First-principles data

beta-silicon nitride, C replacing Si, spin state with total moment 0 μB for defect charge -2 and 1 μB for defect charge -3 / r2SCAN (remark: one charge is never the lowest (negative U); such values missed their lab check) / relaxation energy in charge state -2, from the equilibrium geometry of charge state -3 1.57 eV
alpha-quartz germanium dioxide, Ge vacancy, N↑ − N↓ equivalent to 1 μB at q = -1 and 0 μB at q = -2, higher-lying local minimum at q = -1 / r2SCAN (remark: one charge is never the lowest (negative U); from an extrapolated curve; such values missed their lab check) / relaxation energy in charge state -1, from the equilibrium geometry of charge state -2 1.53 eV
baddeleyite-type hafnium oxide, defect pair of S replacing O and a H interstitial, oxygen site having 3 hafnium neighbours, mean distance 2.08 Å, excess of spin-up over spin-down worth 0 μB at charge +1 and 1 μB at charge 0 / r2SCAN (remark: one charge is never the lowest (negative U); such values missed their lab check) / relaxation energy in charge state +1, from the equilibrium geometry of charge state 0 0.77 eV / Huang–Rhys S of the final charge state +1 after a vertical transition at the geometry of charge state 0 19 / effective phonon frequency ħΩ for charge state +1 in the +1/0 configuration coordinate diagram 31 meV / effective phonon frequency ħΩ for charge state 0 in the +1/0 configuration coordinate diagram 21 meV
4H-silicon carbide (P6<sub>3</sub>mc), defect pair of Sc replacing Si and a Si vacancy, kk configuration on Si sites, total magnetic moment 2 μ_B for q = -1 and 3 μ_B for q = -2, metastable configuration for q = -2 / DD-r2SCAN (remark: the same atoms are lower as another defect; the spin is unsure; a lower electronic state was found; the pair isn't bound at some charges; such values missed their lab check) / relaxation energy in charge state -1, from the equilibrium geometry of charge state -2 0.27 eV / relaxation energy in charge state -2, from the equilibrium geometry of charge state -1 1.97 eV
monoclinic gallium oxide, Bi replacing Ga, gallium site having 6 oxygen neighbours, mean distance 2.00 Å, excess of spin-up over spin-down worth 1 μB at charge +1 and 0 μB at charge 0 / HSE06 (remark: such values missed their lab check) / relaxation energy in charge state +1, from the equilibrium geometry of charge state 0 0.95 eV / Huang–Rhys S of the final charge state +1 after a vertical transition at the geometry of charge state 0 19 / effective phonon frequency ħΩ for charge state +1 in the +1/0 configuration coordinate diagram 41 meV / relaxation energy in charge state 0, from the equilibrium geometry of charge state +1 1.01 eV / Huang–Rhys S of the final charge state 0 after a vertical transition at the geometry of charge state +1 21 / effective phonon frequency ħΩ for charge state 0 in the +1/0 configuration coordinate diagram 41 meV
bixbyite In2O3 (Ia-3), F on O's site next to a vacancy of In, on the In site with 6 O neighbours at a mean 2.19 Å, net spin 1 μB at charge +1 and 0 μB at charge 0 / HISS (remark: one charge is never the lowest (negative U); such values missed their lab check) / relaxation energy in charge state +1, from the equilibrium geometry of charge state 0 1.60 eV / Huang–Rhys S of the final charge state +1 after a vertical transition at the geometry of charge state 0 45 / effective phonon frequency ħΩ for charge state +1 in the +1/0 configuration coordinate diagram 33 meV / relaxation energy in charge state 0, from the equilibrium geometry of charge state +1 1.61 eV / Huang–Rhys S of the final charge state 0 after a vertical transition at the geometry of charge state +1 47 / effective phonon frequency ħΩ for charge state 0 in the +1/0 configuration coordinate diagram 32 meV
InGaZnO4 (P2/m), N on O's site next to interstitial H, with its cations ordered, on the O site with 2 Ga + 2 Zn neighbours at a mean 2.03 Å, net spin 1 μB at charge +1 and 0 μB at charge 0, in a metastable form at charge +1 / DD-r2SCAN (remark: one charge is never the lowest (negative U); the pair isn't bound at some charges; such values missed their lab check) / relaxation energy in charge state +1, from the equilibrium geometry of charge state 0 1.05 eV / Huang–Rhys S of the final charge state +1 after a vertical transition at the geometry of charge state 0 29 / effective phonon frequency ħΩ for charge state +1 in the +1/0 configuration coordinate diagram 31 meV / relaxation energy in charge state 0, from the equilibrium geometry of charge state +1 1.66 eV / Huang–Rhys S of the final charge state 0 after a vertical transition at the geometry of charge state +1 41 / effective phonon frequency ħΩ for charge state 0 in the +1/0 configuration coordinate diagram 38 meV
hexagonal gallium nitride, defect pair of As replacing N and interstitial N, spin state with total moment 0 μB for defect charge +3 and 1 μB for defect charge +2 / HISS (remark: it has rearranged away from the named sites; one charge is never the lowest (negative U); from an extrapolated curve; such values missed their lab check) / relaxation energy in charge state +2, from the equilibrium geometry of charge state +3 2.10 eV